Relaxed structures from a DFT study of interstitial C at the coincidence interface of Al-terminated θ-CuAl2(001) with Ta-terminated WC-type TaN(0001)

They can include metastable forms and reference structures, such as a clean host or a free molecule. Learned potentials proposed many of the starting structures, and made any amorphous part.

A slab (Al62CCu31N45Ta60), relaxed in r2SCAN with the first 48 atoms held:
199
Lattice="6.0007 6.0007 0 -12.0015 6.0007 0 0 0 35.52" pbc="T T F"
N 1.68 2.054 13.746
N -9.531 5.256 13.701
N -1.928 5.659 13.749
N 5.671 6.046 13.747
N -4.745 6.469 13.737
N -7.523 7.259 13.728
N -5.535 9.249 13.729
N -1.137 2.862 13.8
N -3.934 3.651 13.75
N 3.668 4.057 13.757
N -6.737 4.447 13.77
N 0.883 4.844 13.791
N 2.879 6.842 13.792
N 0.071 7.654 13.776
N -2.721 8.462 13.771
Ta -2.366 4.076 15.233
Ta -5.137 4.861 15.187
Ta -7.973 5.676 15.172
Ta -0.339 6.023 15.22
Ta -10.721 6.429 15.155
Ta -3.154 6.846 15.186
Ta 1.687 8.048 15.224
Ta -8.712 8.436 15.191
Ta -3.969 9.682 15.174
Ta -6.727 10.421 15.196
Ta -1.525 1.22 15.271
Ta 0.488 3.234 15.269
Ta 2.478 5.23 15.32
Ta -5.948 7.657 15.251
Ta -1.124 8.832 15.311
Cu -6.841 4.748 17.242
Cu -3.059 8.53 17.239
Cu -9.945 7.494 17.337
Cu -5.804 11.642 17.342
Cu -2.603 2.602 17.419
Cu -0.912 4.29 17.423
Al -4.739 3.614 17.632
Al -9.335 5.018 17.601
Al -1.927 6.425 17.613
Al -4.758 6.456 17.589
Al 0.818 6.852 17.598
Al -8.035 9.699 17.561
Al -7.471 7.071 17.698
Al -5.394 9.16 17.7
Al -0.283 1.967 17.804
Al 1.44 4.119 17.8
Al 3.557 6.237 17.795
Al -1.16 8.836 18.72
Ta 2.694 2.761 4.911
C -7.565 8.229 5.574
Ta -1.53 1.199 6.515
Ta 0.484 3.207 6.542
Ta -2.339 4.04 6.511
Ta -5.164 4.892 6.518
Ta 2.475 5.171 6.516
Ta -7.97 5.959 6.486
Ta -0.325 6.052 6.512
Ta -10.766 6.566 6.514
Ta -3.085 6.865 6.519
Ta -5.834 7.674 6.534
Ta 1.663 8.053 6.51
Ta -1.135 8.919 6.507
Ta -3.915 9.733 6.502
Ta -6.914 10.307 6.478
N -1.169 2.851 7.992
N -3.933 3.656 7.978
N 3.659 4.111 8.049
N -6.715 4.465 7.984
N 0.853 4.856 8.01
N -9.525 5.298 7.971
N -1.925 5.659 7.984
N 5.638 6.049 7.961
N -4.692 6.439 8.005
N 2.853 6.865 7.981
N 0.064 7.662 7.976
N -2.721 8.481 7.974
N -5.526 9.267 7.981
N 1.573 2.051 8.055
N -7.462 7.207 8.081
Ta -8.734 8.446 9.326
Ta -1.547 1.252 9.416
Ta 0.458 3.245 9.422
Ta -2.329 4.048 9.415
Ta -5.116 4.847 9.412
Ta 2.469 5.252 9.419
Ta -7.915 5.648 9.402
Ta -0.325 6.051 9.418
Ta -10.749 6.455 9.397
Ta -3.113 6.855 9.414
Ta -5.911 7.647 9.418
Ta 1.671 8.05 9.413
Ta -1.12 8.856 9.409
Ta -3.923 9.663 9.395
Ta -6.74 10.459 9.395
N 1.667 2.057 10.855
N -1.14 2.853 10.884
N -3.929 3.65 10.872
N 3.664 4.051 10.856
N -6.725 4.449 10.868
N 0.866 4.854 10.891
N -9.531 5.255 10.855
N -1.927 5.654 10.874
N 5.657 6.055 10.864
N -4.722 6.454 10.87
N 2.864 6.854 10.884
N -7.528 7.255 10.853
N 0.069 7.655 10.877
N -2.723 8.459 10.866
N -5.528 9.259 10.861
Ta -1.531 1.251 12.336
Ta 0.471 3.25 12.335
Ta -2.327 4.05 12.326
Ta -5.127 4.849 12.313
Ta 2.471 5.249 12.337
Ta -7.926 5.65 12.294
Ta -0.324 6.051 12.33
Ta -10.732 6.454 12.29
Ta -3.124 6.854 12.313
Ta -5.928 7.653 12.304
Ta 1.672 8.048 12.329
Ta -8.73 8.453 12.286
Ta -1.125 8.852 12.334
Ta -3.925 9.652 12.295
Ta -6.733 10.452 12.301
Cu -3.776 1.976 19.35
Cu -9.138 8.395 19.316
Cu -6.73 10.839 19.3
Cu -0.327 5.45 19.369
Cu -6.33 5.25 19.454
Cu -3.549 7.996 19.461
Al -2.288 3.95 19.863
Al -10.62 6.296 19.884
Al -1.506 1.151 20.372
Al 0.53 3.177 20.394
Al -5.465 9.15 20.634
Al -2.68 10.323 20.625
Al -5.532 3.126 20.73
Al 3.385 4.301 20.679
Al -4.254 5.953 20.676
Al 1.53 6.127 20.741
Al -7.388 7.196 20.662
Al -1.468 7.208 20.773
Cu -9.51 8.086 21.63
Cu -6.42 11.229 21.624
Cu -3.46 2.194 21.726
Cu -0.547 5.127 21.749
Cu -6.51 5.162 21.832
Cu -3.513 8.156 21.858
Al 0.436 1.266 22.756
Al -7.439 9.154 22.831
Al -1.462 3.15 22.941
Al -4.393 4.234 22.854
Al 1.533 4.177 22.882
Al 3.473 6.149 22.883
Al -8.573 6.062 22.96
Al -2.544 6.116 23.015
Al -5.555 7.22 23.009
Al 0.431 7.177 23.022
Al -1.509 9.099 22.998
Al -4.495 10.153 23.065
Cu -9.464 8.165 24.044
Cu -6.522 11.25 24.039
Cu -3.539 2.231 24.117
Cu -6.391 5.059 24.219
Cu -0.476 5.157 24.246
Cu -3.566 8.159 24.358
Cu -5.968 8.979 24.914
Al -10.501 6.214 25.079
Al -1.462 1.193 25.235
Al 0.566 3.067 25.162
Al 3.609 4.107 25.27
Al 1.651 5.986 25.321
Al -7.561 7.045 25.301
Al -2.542 10.269 25.31
Al -4.235 4.45 25.516
Al -0.138 8.52 25.48
Cu -1.933 3.652 25.573
Al -2.16 6.533 25.611
Al -4.937 7.018 26.201
Cu -3.667 2.076 26.478
Cu -6.421 5.042 26.607
Cu -6.273 11.206 26.555
Cu -9.39 7.946 26.698
Cu -4.366 9.366 26.814
Al -0.42 4.899 27.029
Al -6.917 8.996 27.362
Al 0.208 1.711 27.479
Al 2.03 4.107 27.507
Al -10.093 5.646 27.675
Al 3.814 6.146 27.651
Al -2.983 5.279 27.913
Al -1.171 7.35 28.023
Al -2.095 9.872 28
Al -5.138 3.326 28.087
Al -7.722 6.638 28.128
Al 1.299 6.619 28.126
Al -2.05 2.866 28.168
Al -3.749 7.774 28.598
Al -5.459 5.764 28.989

A slab (Al62Cu31N45Ta60), relaxed in r2SCAN with the first 48 atoms held:
198
Lattice="6.0007 6.0007 0 -12.0015 6.0007 0 0 0 35.52" pbc="T T F"
N 1.68 2.054 13.746
N -9.531 5.256 13.701
N -1.928 5.659 13.749
N 5.671 6.046 13.747
N -4.745 6.469 13.737
N -7.523 7.259 13.728
N -5.535 9.249 13.729
N -1.137 2.862 13.8
N -3.934 3.651 13.75
N 3.668 4.057 13.757
N -6.737 4.447 13.77
N 0.883 4.844 13.791
N 2.879 6.842 13.792
N 0.071 7.654 13.776
N -2.721 8.462 13.771
Ta -2.366 4.076 15.233
Ta -5.137 4.861 15.187
Ta -7.973 5.676 15.172
Ta -0.339 6.023 15.22
Ta -10.721 6.429 15.155
Ta -3.154 6.846 15.186
Ta 1.687 8.048 15.224
Ta -8.712 8.436 15.191
Ta -3.969 9.682 15.174
Ta -6.727 10.421 15.196
Ta -1.525 1.22 15.271
Ta 0.488 3.234 15.269
Ta 2.478 5.23 15.32
Ta -5.948 7.657 15.251
Ta -1.124 8.832 15.311
Cu -6.841 4.748 17.242
Cu -3.059 8.53 17.239
Cu -9.945 7.494 17.337
Cu -5.804 11.642 17.342
Cu -2.603 2.602 17.419
Cu -0.912 4.29 17.423
Al -4.739 3.614 17.632
Al -9.335 5.018 17.601
Al -1.927 6.425 17.613
Al -4.758 6.456 17.589
Al 0.818 6.852 17.598
Al -8.035 9.699 17.561
Al -7.471 7.071 17.698
Al -5.394 9.16 17.7
Al -0.283 1.967 17.804
Al 1.44 4.119 17.8
Al 3.557 6.237 17.795
Al -1.16 8.836 18.72
Ta -8.736 8.457 5.293
Ta -1.511 1.234 6.525
Ta 0.566 3.188 6.526
Ta -2.324 4.046 6.507
Ta -5.157 4.88 6.506
Ta 2.535 5.158 6.528
Ta -7.949 5.761 6.52
Ta -0.309 6.033 6.508
Ta -10.697 6.555 6.529
Ta -3.145 6.86 6.506
Ta -6.038 7.672 6.52
Ta 1.678 8.047 6.508
Ta -1.136 8.869 6.508
Ta -3.954 9.678 6.501
Ta -6.832 10.419 6.531
N -1.139 2.859 7.979
N -3.929 3.652 7.972
N -6.728 4.448 7.977
N 0.873 4.851 8.002
N -9.538 5.268 7.992
N -1.927 5.656 7.974
N 5.658 6.066 7.981
N -4.726 6.451 7.977
N 2.865 6.863 7.98
N 0.068 7.651 7.975
N -2.738 8.463 7.971
N -5.546 9.261 7.993
N 1.597 2.053 8.068
N 3.672 4.127 8.07
N -7.482 7.205 8.066
Ta -8.729 8.453 9.344
Ta -1.537 1.26 9.418
Ta 0.466 3.25 9.42
Ta -2.326 4.049 9.408
Ta -5.121 4.843 9.402
Ta 2.474 5.258 9.422
Ta -7.922 5.644 9.406
Ta -0.325 6.05 9.411
Ta -10.74 6.457 9.408
Ta -3.124 6.849 9.402
Ta -5.921 7.645 9.408
Ta 1.674 8.049 9.409
Ta -1.125 8.848 9.406
Ta -3.929 9.653 9.398
Ta -6.734 10.463 9.411
N 1.67 2.061 10.861
N -1.136 2.857 10.883
N -3.93 3.651 10.867
N 3.664 4.054 10.865
N -6.727 4.445 10.865
N 0.867 4.857 10.891
N -9.532 5.25 10.86
N -1.928 5.654 10.868
N 5.66 6.062 10.871
N -4.726 6.45 10.862
N 2.867 6.858 10.885
N -7.531 7.255 10.854
N 0.069 7.653 10.873
N -2.726 8.453 10.862
N -5.529 9.255 10.865
Ta -1.53 1.254 12.338
Ta 0.471 3.252 12.335
Ta -2.328 4.05 12.323
Ta -5.128 4.848 12.31
Ta 2.472 5.251 12.339
Ta -7.926 5.649 12.295
Ta -0.324 6.051 12.328
Ta -10.731 6.455 12.294
Ta -3.125 6.852 12.309
Ta -5.928 7.651 12.303
Ta 1.672 8.049 12.328
Ta -8.728 8.453 12.291
Ta -1.126 8.85 12.332
Ta -3.925 9.65 12.297
Ta -6.732 10.453 12.306
Cu -3.775 1.975 19.35
Cu -9.138 8.394 19.315
Cu -6.729 10.839 19.3
Cu -0.327 5.45 19.369
Cu -6.33 5.249 19.454
Cu -3.549 7.996 19.46
Al -2.288 3.95 19.864
Al -10.62 6.296 19.884
Al -1.506 1.151 20.372
Al 0.53 3.177 20.394
Al -5.465 9.15 20.635
Al -2.68 10.323 20.625
Al -5.532 3.126 20.73
Al 3.385 4.3 20.679
Al -4.254 5.952 20.676
Al 1.531 6.126 20.741
Al -7.388 7.196 20.662
Al -1.468 7.208 20.773
Cu -9.51 8.086 21.63
Cu -6.419 11.228 21.624
Cu -3.46 2.194 21.726
Cu -0.547 5.127 21.748
Cu -6.51 5.162 21.832
Cu -3.513 8.156 21.858
Al 0.436 1.266 22.756
Al -7.438 9.154 22.831
Al -1.462 3.149 22.941
Al -4.393 4.234 22.854
Al 1.533 4.177 22.882
Al 3.473 6.149 22.883
Al -8.573 6.061 22.96
Al -2.544 6.115 23.014
Al -5.555 7.219 23.009
Al 0.431 7.176 23.022
Al -1.509 9.099 22.998
Al -4.495 10.152 23.065
Cu -9.464 8.165 24.044
Cu -6.521 11.25 24.039
Cu -3.539 2.23 24.117
Cu -6.391 5.058 24.219
Cu -0.476 5.157 24.246
Cu -3.565 8.158 24.358
Cu -5.968 8.978 24.913
Al -10.501 6.213 25.079
Al -1.462 1.193 25.234
Al 0.566 3.066 25.162
Al 3.609 4.107 25.27
Al 1.651 5.986 25.32
Al -7.561 7.044 25.301
Al -2.542 10.268 25.311
Al -4.235 4.449 25.517
Al -0.138 8.519 25.479
Cu -1.933 3.652 25.573
Al -2.16 6.532 25.61
Al -4.937 7.018 26.201
Cu -3.667 2.075 26.478
Cu -6.421 5.042 26.607
Cu -6.272 11.206 26.555
Cu -9.39 7.946 26.697
Cu -4.366 9.365 26.814
Al -0.419 4.898 27.029
Al -6.916 8.996 27.361
Al 0.208 1.711 27.48
Al 2.031 4.107 27.508
Al 3.814 6.146 27.65
Al -10.093 5.646 27.674
Al -2.981 5.279 27.912
Al -1.17 7.351 28.019
Al -2.095 9.872 28
Al -5.136 3.327 28.087
Al -7.722 6.638 28.127
Al 1.299 6.619 28.127
Al -2.05 2.866 28.168
Al -3.747 7.774 28.599
Al -5.458 5.765 28.987

A slab (Al62CCu31N45Ta60), relaxed in r2SCAN with the first 48 atoms held:
199
Lattice="6.0007 6.0007 0 -12.0015 6.0007 0 0 0 35.52" pbc="T T F"
N 1.68 2.054 13.746
N -9.531 5.256 13.701
N -1.928 5.659 13.749
N 5.671 6.046 13.747
N -4.745 6.469 13.737
N -7.523 7.259 13.728
N -5.535 9.249 13.729
N -1.137 2.862 13.8
N -3.934 3.651 13.75
N 3.668 4.057 13.757
N -6.737 4.447 13.77
N 0.883 4.844 13.791
N 2.879 6.842 13.792
N 0.071 7.654 13.776
N -2.721 8.462 13.771
Ta -2.366 4.076 15.233
Ta -5.137 4.861 15.187
Ta -7.973 5.676 15.172
Ta -0.339 6.023 15.22
Ta -10.721 6.429 15.155
Ta -3.154 6.846 15.186
Ta 1.687 8.048 15.224
Ta -8.712 8.436 15.191
Ta -3.969 9.682 15.174
Ta -6.727 10.421 15.196
Ta -1.525 1.22 15.271
Ta 0.488 3.234 15.269
Ta 2.478 5.23 15.32
Ta -5.948 7.657 15.251
Ta -1.124 8.832 15.311
Cu -6.841 4.748 17.242
Cu -3.059 8.53 17.239
Cu -9.945 7.494 17.337
Cu -5.804 11.642 17.342
Cu -2.603 2.602 17.419
Cu -0.912 4.29 17.423
Al -4.739 3.614 17.632
Al -9.335 5.018 17.601
Al -1.927 6.425 17.613
Al -4.758 6.456 17.589
Al 0.818 6.852 17.598
Al -8.035 9.699 17.561
Al -7.471 7.071 17.698
Al -5.394 9.16 17.7
Al -0.283 1.967 17.804
Al 1.44 4.119 17.8
Al 3.557 6.237 17.795
Al -1.16 8.836 18.72
C -2.756 8.484 5.239
Ta -3.128 6.853 6.449
Ta -3.935 9.658 6.434
Ta -1.534 1.257 6.517
Ta 0.464 3.265 6.513
Ta -2.327 4.039 6.521
Ta -5.134 4.857 6.516
Ta 2.457 5.259 6.514
Ta -7.929 5.653 6.512
Ta -0.333 6.057 6.529
Ta -10.741 6.48 6.505
Ta -5.93 7.654 6.513
Ta 1.684 8.05 6.522
Ta -8.729 8.453 6.507
Ta -1.129 8.851 6.451
Ta -6.757 10.465 6.506
N 1.663 2.062 7.981
N -1.133 2.855 7.993
N -3.928 3.65 7.992
N 3.662 4.061 7.981
N -6.728 4.463 7.986
N 0.864 4.859 7.989
N -9.537 5.272 7.974
N -1.923 5.644 7.995
N 5.661 6.063 7.982
N -4.74 6.45 7.986
N 2.868 6.856 7.994
N -7.531 7.254 7.961
N 0.079 7.646 7.996
N -2.729 8.453 7.978
N -5.55 9.26 7.976
Ta -1.529 1.251 9.42
Ta 0.472 3.252 9.418
Ta -2.326 4.05 9.419
Ta -5.126 4.849 9.409
Ta 2.472 5.252 9.419
Ta -7.928 5.65 9.396
Ta -0.327 6.051 9.419
Ta -10.73 6.453 9.399
Ta -3.127 6.85 9.398
Ta -5.927 7.652 9.397
Ta 1.673 8.049 9.421
Ta -8.73 8.454 9.403
Ta -1.126 8.85 9.401
Ta -3.929 9.653 9.385
Ta -6.73 10.452 9.402
N -9.532 5.252 10.845
N 1.668 2.059 10.86
N -1.13 2.853 10.881
N -3.93 3.65 10.876
N 3.666 4.057 10.864
N -6.732 4.448 10.862
N 0.871 4.853 10.882
N -1.93 5.654 10.872
N 5.665 6.056 10.862
N -4.73 6.455 10.859
N 2.871 6.852 10.883
N -7.531 7.255 10.852
N 0.069 7.655 10.877
N -2.727 8.454 10.856
N -5.531 9.255 10.85
Ta -1.528 1.252 12.339
Ta 0.471 3.251 12.338
Ta -2.327 4.05 12.326
Ta -5.129 4.849 12.31
Ta 2.473 5.251 12.341
Ta -7.926 5.649 12.294
Ta -0.325 6.052 12.329
Ta -10.73 6.453 12.293
Ta -3.126 6.853 12.307
Ta -5.928 7.652 12.302
Ta 1.672 8.048 12.331
Ta -8.728 8.453 12.305
Ta -1.127 8.851 12.329
Ta -3.925 9.65 12.291
Ta -6.73 10.452 12.306
Cu -3.775 1.975 19.35
Cu -9.136 8.394 19.315
Cu -6.729 10.839 19.3
Cu -0.326 5.45 19.369
Cu -6.33 5.249 19.454
Cu -3.549 7.995 19.46
Al -2.287 3.949 19.862
Al -10.619 6.296 19.884
Al -1.506 1.151 20.372
Al 0.531 3.177 20.393
Al -5.464 9.149 20.634
Al -2.68 10.322 20.625
Al -5.532 3.125 20.73
Al 3.386 4.3 20.679
Al -4.254 5.951 20.675
Al 1.532 6.126 20.741
Al -7.387 7.194 20.662
Al -1.468 7.208 20.773
Cu -9.509 8.086 21.629
Cu -6.418 11.228 21.623
Cu -3.46 2.194 21.726
Cu -0.546 5.127 21.748
Cu -6.51 5.16 21.831
Cu -3.513 8.154 21.858
Al 0.437 1.267 22.755
Al -7.436 9.154 22.831
Al -1.461 3.15 22.94
Al -4.395 4.233 22.854
Al 1.534 4.177 22.882
Al 3.474 6.149 22.883
Al -8.573 6.061 22.959
Al -2.545 6.113 23.014
Al -5.555 7.218 23.01
Al 0.431 7.178 23.022
Al -1.51 9.098 22.997
Al -4.495 10.151 23.065
Cu -9.462 8.165 24.043
Cu -6.52 11.251 24.039
Cu -3.538 2.231 24.117
Cu -6.393 5.057 24.218
Cu -0.475 5.157 24.245
Cu -3.566 8.156 24.359
Cu -5.966 8.98 24.915
Al -10.5 6.214 25.077
Al -1.46 1.195 25.234
Al 0.568 3.067 25.162
Al 3.608 4.111 25.265
Al 1.65 5.988 25.32
Al -7.559 7.045 25.299
Al -2.544 10.267 25.312
Al -4.234 4.452 25.515
Al -0.136 8.522 25.477
Cu -1.932 3.654 25.573
Al -2.157 6.534 25.609
Al -4.937 7.02 26.206
Cu -3.665 2.076 26.478
Cu -6.42 5.042 26.606
Cu -6.269 11.208 26.555
Cu -9.389 7.947 26.694
Cu -4.369 9.367 26.822
Al -0.415 4.899 27.028
Al -6.928 9.003 27.358
Al 0.21 1.714 27.481
Al 2.035 4.108 27.507
Al 3.817 6.147 27.649
Al -10.089 5.649 27.673
Al -2.978 5.279 27.91
Al -1.165 7.354 28.016
Al -2.092 9.874 28.001
Al -5.134 3.328 28.086
Al -7.718 6.641 28.125
Al 1.303 6.619 28.128
Al -2.049 2.867 28.168
Al -3.739 7.772 28.601
Al -5.454 5.766 28.985

A slab (Al62CCu31N45Ta60), relaxed in r2SCAN with the first 48 atoms held:
199
Lattice="6.0007 6.0007 0 -12.0015 6.0007 0 0 0 35.52" pbc="T T F"
N 1.68 2.054 13.746
N -9.531 5.256 13.701
N -1.928 5.659 13.749
N 5.671 6.046 13.747
N -4.745 6.469 13.737
N -7.523 7.259 13.728
N -5.535 9.249 13.729
N -1.137 2.862 13.8
N -3.934 3.651 13.75
N 3.668 4.057 13.757
N -6.737 4.447 13.77
N 0.883 4.844 13.791
N 2.879 6.842 13.792
N 0.071 7.654 13.776
N -2.721 8.462 13.771
Ta -2.366 4.076 15.233
Ta -5.137 4.861 15.187
Ta -7.973 5.676 15.172
Ta -0.339 6.023 15.22
Ta -10.721 6.429 15.155
Ta -3.154 6.846 15.186
Ta 1.687 8.048 15.224
Ta -8.712 8.436 15.191
Ta -3.969 9.682 15.174
Ta -6.727 10.421 15.196
Ta -1.525 1.22 15.271
Ta 0.488 3.234 15.269
Ta 2.478 5.23 15.32
Ta -5.948 7.657 15.251
Ta -1.124 8.832 15.311
Cu -6.841 4.748 17.242
Cu -3.059 8.53 17.239
Cu -9.945 7.494 17.337
Cu -5.804 11.642 17.342
Cu -2.603 2.602 17.419
Cu -0.912 4.29 17.423
Al -4.739 3.614 17.632
Al -9.335 5.018 17.601
Al -1.927 6.425 17.613
Al -4.758 6.456 17.589
Al 0.818 6.852 17.598
Al -8.035 9.699 17.561
Al -7.471 7.071 17.698
Al -5.394 9.16 17.7
Al -0.283 1.967 17.804
Al 1.44 4.119 17.8
Al 3.557 6.237 17.795
Al -1.16 8.836 18.72
C -1.956 5.683 5.245
Ta -3.134 6.857 6.441
Ta -1.529 1.241 6.52
Ta 0.465 3.26 6.527
Ta -2.329 4.054 6.457
Ta -5.128 4.852 6.52
Ta 2.482 5.252 6.521
Ta -7.926 5.649 6.502
Ta -0.33 6.052 6.458
Ta -10.737 6.466 6.502
Ta -5.955 7.663 6.502
Ta 1.667 8.057 6.524
Ta -8.744 8.46 6.503
Ta -1.127 8.851 6.521
Ta -3.938 9.678 6.502
Ta -6.734 10.458 6.507
N 1.662 2.062 7.979
N -1.125 2.846 7.997
N -3.94 3.65 7.995
N 3.666 4.058 7.984
N -6.729 4.451 7.966
N 0.878 4.848 7.998
N -9.536 5.26 7.973
N -1.929 5.653 7.986
N 5.666 6.058 7.983
N -4.747 6.457 7.98
N 2.871 6.852 7.995
N -7.537 7.26 7.974
N 0.073 7.664 7.996
N -2.733 8.47 7.981
N -5.539 9.262 7.975
Ta -1.528 1.251 9.42
Ta 0.471 3.252 9.419
Ta -2.327 4.05 9.407
Ta -5.126 4.85 9.406
Ta 2.472 5.25 9.422
Ta -7.928 5.651 9.397
Ta -0.326 6.051 9.408
Ta -10.73 6.453 9.4
Ta -3.128 6.852 9.394
Ta -5.928 7.651 9.398
Ta 1.674 8.05 9.42
Ta -8.73 8.453 9.403
Ta -1.126 8.849 9.41
Ta -3.927 9.651 9.397
Ta -6.729 10.452 9.405
N -9.53 5.254 10.847
N 1.667 2.058 10.861
N -1.132 2.854 10.881
N -3.929 3.652 10.871
N 3.668 4.056 10.866
N -6.731 4.449 10.862
N 0.87 4.854 10.882
N -1.929 5.654 10.864
N 5.667 6.056 10.862
N -4.73 6.455 10.857
N 2.871 6.852 10.886
N -7.531 7.255 10.851
N 0.069 7.652 10.876
N -2.728 8.453 10.86
N -5.532 9.254 10.854
Ta -1.529 1.253 12.338
Ta 0.471 3.252 12.337
Ta -2.327 4.051 12.322
Ta -5.129 4.849 12.31
Ta 2.472 5.251 12.341
Ta -7.926 5.648 12.295
Ta -0.325 6.051 12.326
Ta -10.73 6.454 12.294
Ta -3.126 6.852 12.306
Ta -5.928 7.651 12.303
Ta 1.672 8.048 12.329
Ta -8.729 8.453 12.306
Ta -1.126 8.85 12.332
Ta -3.925 9.649 12.295
Ta -6.73 10.452 12.307
Cu -3.775 1.975 19.35
Cu -9.138 8.395 19.315
Cu -6.73 10.84 19.3
Cu -0.326 5.45 19.369
Cu -6.33 5.25 19.454
Cu -3.549 7.996 19.46
Al -2.288 3.949 19.862
Al -10.62 6.296 19.884
Al -1.506 1.151 20.372
Al 0.53 3.178 20.394
Al -5.465 9.15 20.634
Al -2.68 10.323 20.625
Al -5.532 3.126 20.73
Al 3.385 4.3 20.679
Al -4.254 5.952 20.675
Al 1.531 6.126 20.741
Al -7.388 7.195 20.662
Al -1.468 7.208 20.773
Cu -9.51 8.086 21.63
Cu -6.42 11.228 21.623
Cu -3.461 2.194 21.726
Cu -0.547 5.127 21.749
Cu -6.51 5.162 21.831
Cu -3.513 8.156 21.858
Al 0.435 1.266 22.756
Al -7.438 9.154 22.831
Al -1.462 3.15 22.94
Al -4.393 4.234 22.854
Al 1.533 4.177 22.882
Al 3.473 6.149 22.883
Al -8.573 6.061 22.959
Al -2.544 6.116 23.014
Al -5.555 7.219 23.008
Al 0.43 7.177 23.022
Al -1.509 9.099 22.997
Al -4.495 10.152 23.065
Cu -9.464 8.165 24.044
Cu -6.522 11.25 24.039
Cu -3.539 2.231 24.117
Cu -6.391 5.058 24.218
Cu -0.476 5.158 24.246
Cu -3.566 8.158 24.358
Cu -5.968 8.979 24.913
Al -10.501 6.214 25.078
Al -1.462 1.193 25.234
Al 0.566 3.066 25.162
Al 3.609 4.108 25.269
Al 1.651 5.987 25.32
Al -7.561 7.044 25.3
Al -2.542 10.268 25.31
Al -4.236 4.45 25.517
Al -0.138 8.52 25.479
Cu -1.934 3.652 25.572
Al -2.16 6.533 25.61
Al -4.937 7.018 26.201
Cu -3.667 2.076 26.478
Cu -6.421 5.042 26.607
Cu -6.272 11.206 26.555
Cu -9.39 7.946 26.697
Cu -4.366 9.365 26.814
Al -0.42 4.899 27.028
Al -6.917 8.996 27.36
Al 0.209 1.71 27.479
Al 2.03 4.107 27.507
Al 3.814 6.146 27.649
Al -10.092 5.645 27.673
Al -2.982 5.279 27.913
Al -1.171 7.351 28.021
Al -2.095 9.872 28
Al -5.138 3.326 28.087
Al -7.722 6.638 28.127
Al 1.299 6.619 28.127
Al -2.049 2.867 28.166
Al -3.748 7.773 28.598
Al -5.458 5.764 28.988
